With harmonic transition-state theory on optB88-vdW//rev-vdW-DF2, we obtain for the surface reaction CH$_3$CH(CH$_2$)CH$_3$(a) → CH$_3$C(CH$_2$)CH$_3$(a) + H(a) on the Al termination of Al$_3$Ta(110) in the presence of 17.2 preadsorbed Al atoms per nm² (1.4 nm² cell) (remark: the same calculation in rev-vdW-DF2 missed its lab check on clean surfaces' barriers; the surface itself rearranges) a decadic logarithm of the forward rate coefficient in s⁻¹ at 200 °C of 2.7, a decadic logarithm of the forward rate coefficient in s⁻¹ at 300 °C of 4.6 and a decadic logarithm of the forward rate coefficient in s⁻¹ at 400 °C of 5.9.
Calculations on the reaction CoH(PF3)4* → CoH(PF3)3* + PF3* on Si-terminated CoSi2(111) precovered with 2.7 N(CH3)2 per nm² (1.49 nm² cell) with harmonic transition-state theory on RPBE//rev-vdW-DF2 (remark: may be too fast, as any rise to the separated fragments isn't counted; the reactant is unbound in this method, so this means little) yield a decadic logarithm of the forward rate coefficient in s⁻¹ at 200 °C of -5.1, a decadic logarithm of the forward rate coefficient in s⁻¹ at 300 °C of -1.8 and a decadic logarithm of the forward rate coefficient in s⁻¹ at 400 °C of 0.5.
With harmonic transition-state theory on optB88-vdW//rev-vdW-DF2, we obtain for the reaction Ru(Me-amd)2(CO)2* → Ru(CH3NC(CH3)NCH2)(Me-amd)(CO)2* + H* on Al-terminated RuAl(100) precovered with 2.5 CH3 per nm² (1.61 nm² cell, Me-amd: N,N'-dimethylacetamidinate) (remark: the same calculation in rev-vdW-DF2 missed its lab check on clean surfaces' barriers; the barrier may be far too high, as the path may not begin at the reactant's lowest pose; may be too fast, as any rise to the separated fragments isn't counted) a decadic logarithm of the forward rate coefficient in s⁻¹ at 200 °C of -2.4, a decadic logarithm of the forward rate coefficient in s⁻¹ at 300 °C of 0.4 and a decadic logarithm of the forward rate coefficient in s⁻¹ at 400 °C of 2.4.
Calculations on the reaction CH3CCH3* → CH3CCH2* + H* on Al/Cu-terminated η2-CuAl(001) (axes b < c < a) with harmonic transition-state theory on rev-vdW-DF2 (remark: this method missed its lab check on barriers) yield a decadic logarithm of the forward rate coefficient in s⁻¹ at 200 °C of 3.9, a decadic logarithm of the forward rate coefficient in s⁻¹ at 300 °C of 5.6, a decadic logarithm of the forward rate coefficient in s⁻¹ at 400 °C of 6.9 and a log10(k$_{rev}$/s⁻¹) at 300 °C, per site at unit coverages of 5.9.
With harmonic transition-state theory on rev-vdW-DF2, we obtain for the reaction HCHO* → CH2* + O* on Ru(0001) precovered with 1.3 dmpd per nm² (1.59 nm² cell, dmpd: 2,4-dimethylpentadienyl) (remark: this method missed its lab check on clean surfaces' barriers) a decadic logarithm of the forward rate coefficient in s⁻¹ at 200 °C of 2.3, a decadic logarithm of the forward rate coefficient in s⁻¹ at 300 °C of 4.3, a decadic logarithm of the forward rate coefficient in s⁻¹ at 400 °C of 5.7 and a log10(k$_{rev}$/s⁻¹) at 300 °C, per site at unit coverages of -5.4.
With harmonic transition-state theory on RPBE//rev-vdW-DF2, we obtain for the reaction Ir(cyclo[CH$_2$CHCHCHCHCH])(EtCp)* → Ir(EtCp)* + cyclo[CH$_2$CHCHCHCHCH]* on Ir(111) (remark: an adsorbate's ring lies on the surface, and has nearly left its metal) a decadic logarithm of the forward rate coefficient in s⁻¹ at 200 °C of 7.1, a decadic logarithm of the forward rate coefficient in s⁻¹ at 300 °C of 8.1 and a decadic logarithm of the forward rate coefficient in s⁻¹ at 400 °C of 8.8.
Calculations on the decomposition step of surface-bound cyclic C(CHCH$_2$)CHCHCHCH to cyclic C(CHCH)CHCHCHCH plus adsorbed H on Rh(100) with harmonic transition-state theory on r2SCAN+rVV10//rev-vdW-DF2 (remark: the same calculation in rev-vdW-DF2 missed its lab check on barriers) yield a decadic logarithm of the forward rate coefficient in s⁻¹ at 200 °C of 9.1, a decadic logarithm of the forward rate coefficient in s⁻¹ at 300 °C of 9.8, a decadic logarithm of the forward rate coefficient in s⁻¹ at 400 °C of 10.2 and a log10(k$_{rev}$/s⁻¹) at 300 °C, per site at unit coverages of 8.1.
With harmonic transition-state theory on optB88-vdW//rev-vdW-DF2, we obtain for the decomposition of surface-bound MoO$_2$F$_2$ to surface-bound MoO$_2$F and F on Mo(110) with 10.7 coadsorbed Si atoms per nm² (1.12 nm² cell) (remark: the same calculation in rev-vdW-DF2 missed its lab check on clean surfaces' barriers; the surface itself rearranges; an adsorbed state may be short-lived; no saddle, as the path falls straight to the products; may be too fast, as any rise to the separated fragments isn't counted) a decadic logarithm of the forward rate coefficient in s⁻¹ at 200 °C of 11.8, a decadic logarithm of the forward rate coefficient in s⁻¹ at 300 °C of 12.0 and a decadic logarithm of the forward rate coefficient in s⁻¹ at 400 °C of 12.1.
Calculations on the surface reaction SiH$_3$N(CH$_3$)$_2$(ads) → SiH$_2$N(CH$_3$)$_2$(ads) + H(ads) on NiSi(111) (Ni/Si termination, Ni precoverage 7.8 nm⁻²) (1.16 nm² cell) with harmonic transition-state theory on rev-vdW-DF2 (remark: this method missed its lab check on clean surfaces' barriers; an adsorbed state may be short-lived; it may split as it lands; may be too fast, as any rise to the separated fragments isn't counted) yield a decadic logarithm of the forward rate coefficient in s⁻¹ at 200 °C of 13.0, a decadic logarithm of the forward rate coefficient in s⁻¹ at 300 °C of 13.1 and a decadic logarithm of the forward rate coefficient in s⁻¹ at 400 °C of 13.1.
With harmonic transition-state theory on rev-vdW-DF2, we obtain for H$_2$(ads) → 2 H(ads) on Si-terminated TaSi$_2$(10$\bar{1}$2), Si precoverage 11.8 nm⁻² (1.53 nm² cell) (remark: this method missed its lab check on clean surfaces' barriers) a decadic logarithm of the forward rate coefficient in s⁻¹ at 200 °C of 4.7, a decadic logarithm of the forward rate coefficient in s⁻¹ at 300 °C of 5.6, a decadic logarithm of the forward rate coefficient in s⁻¹ at 400 °C of 6.2, a log10(k$_{rev}$/s⁻¹) at 300 °C, per site at unit coverages of -1.0 and a log10 of the reaction probability per gas-surface collision at 300 °C of -6.3.
Calculations on the reaction AlH3(N(CH3)3)* → AlH2(N(CH3)3)* + H* on Al/Ni-terminated NiAl(110) precovered with 1.2 iPr-amd per nm² (1.64 nm² cell, iPr-amd: N,N'-diisopropylacetamidinate) with harmonic transition-state theory on optB88-vdW//rev-vdW-DF2 (remark: the same calculation in rev-vdW-DF2 missed its lab check on clean surfaces' barriers; may be too fast, as any rise to the separated fragments isn't counted) yield a decadic logarithm of the forward rate coefficient in s⁻¹ at 200 °C of 11.1, a decadic logarithm of the forward rate coefficient in s⁻¹ at 300 °C of 11.5, a decadic logarithm of the forward rate coefficient in s⁻¹ at 400 °C of 11.7 and a log10 of the reactive uptake coefficient at 300 °C, excluding site blocking by the layer of 0.0.
Calculations on CH$_3$Cl* → CH$_3$* + Cl* on the Si-terminated Mo$_5$Si$_3$(110) surface with harmonic transition-state theory on rev-vdW-DF2 (remark: this method missed its lab check on barriers) yield a decadic logarithm of the forward rate coefficient in s⁻¹ at 200 °C of 10.5, a decadic logarithm of the forward rate coefficient in s⁻¹ at 300 °C of 11.1, a decadic logarithm of the forward rate coefficient in s⁻¹ at 400 °C of 11.5, a log10(k$_{rev}$/s⁻¹) at 300 °C, per site at unit coverages of -5.3 and a log10 of the reaction probability per gas-surface collision at 300 °C of -1.2.
With harmonic transition-state theory on RPBE//rev-vdW-DF2, we obtain for the cleavage of CH$_2$CCHNH$_2$* into CH$_2$CCHNH* and H* on the Al/Cu-terminated (101) surface of θ-phase CuAl$_2$ a decadic logarithm of the forward rate coefficient in s⁻¹ at 200 °C of 6.1, a decadic logarithm of the forward rate coefficient in s⁻¹ at 300 °C of 7.3, a decadic logarithm of the forward rate coefficient in s⁻¹ at 400 °C of 8.2, a log10(k$_{rev}$/s⁻¹) at 300 °C, per site at unit coverages of 2.4 and a log10 of the reaction probability per gas-surface collision at 300 °C of -2.4.
Calculations on PH$_3$* → PH$_2$* + H* on the Mo/Si-terminated (110) surface of tetragonal MoSi$_2$ with harmonic transition-state theory on rev-vdW-DF2 (remark: this method missed its lab check on barriers) yield a decadic logarithm of the forward rate coefficient in s⁻¹ at 200 °C of 4.3, a decadic logarithm of the forward rate coefficient in s⁻¹ at 300 °C of 5.7, a decadic logarithm of the forward rate coefficient in s⁻¹ at 400 °C of 6.6, a log10(k$_{rev}$/s⁻¹) at 300 °C, per site at unit coverages of 6.7 and a log10 of the reaction probability per gas-surface collision at 300 °C of 0.0.
Calculations on the transfer of one phosphorus atom from adsorbed Mo(NH$_3$)P(PF$_3$)$_2$ to the Mo/N-terminated β-Mo$_2$N(001) surface to leave adsorbed Mo(NH$_3$)(PF$_3$)$_2$ with harmonic transition-state theory on rev-vdW-DF2 (remark: this method missed its lab check on barriers; only an estimate, as no saddle converged) yield a decadic logarithm of the forward rate coefficient in s⁻¹ at 200 °C of 10.0, a decadic logarithm of the forward rate coefficient in s⁻¹ at 300 °C of 10.4, a decadic logarithm of the forward rate coefficient in s⁻¹ at 400 °C of 10.7 and a log10(k$_{rev}$/s⁻¹) at 300 °C, per site at unit coverages of 11.6.
Calculations on CH$_3$C(CH$_2$)CH$_3$* → CH$_3$C(CH$_2$)CH$_2$* + H* on Hf/N-terminated HfN(100) with harmonic transition-state theory on r2SCAN+rVV10//rev-vdW-DF2 (remark: the same calculation in rev-vdW-DF2 missed its lab check on barriers) yield a decadic logarithm of the forward rate coefficient in s⁻¹ at 200 °C of 3.4, a decadic logarithm of the forward rate coefficient in s⁻¹ at 300 °C of 5.0, a decadic logarithm of the forward rate coefficient in s⁻¹ at 400 °C of 6.1, a log10(k$_{rev}$/s⁻¹) at 300 °C, per site at unit coverages of -2.1 and a log10 of the reaction probability per gas-surface collision at 300 °C of -0.2.